| Formula | Symmetry | Theory | Remark | Energy of mixing from KTl2Br3 and KIn2Br3 in the Immm structure [meV/atom] |
|---|---|---|---|---|
| K$_{2}$TlIn$_{3}$Br$_{6}$ | C2 | rev-vdW-DF2 | doubtful: it includes the strain energy of another functional's geometry | 0.039 |